DFT results

## Ir self-diffusion along the coincidence interface of Ir(111) with Al-terminated α-Al2O3(0001), matched at 3:1 surface cells, rotated by 30°, Al2O3 strained by -1.1% and -1.1%
DFT (PBEsol) results
remark: the same calculation in r2SCAN missed its lab check; an idealized interface; the cell's two interfaces act on each other across the thin layer
migration barrier of the Ir vacancy (along [-101]): 2.53 eV
migration barrier of the Ir vacancy (along [1-21]): 2.53 eV
migration barrier of the Ir self-interstitial (along [-101]): 2.38 eV
migration barrier of the Ir self-interstitial (along [1-21]): 2.38 eV